ThPd$_{3}$ (#221) was studied in DFT (r2SCAN), where its volume per atom equals 18.5 Å3/atom. Within DFT (PBE), the (111) surface of CeRh (#63) is found to have a γ$_{surf}$ of 1.02 J m⁻².